- Fe3MnB4 (Pm, #6): PBE (remark: doubtful: it includes the strain energy of another functional's geometry) formation energy -0.41 eV/atom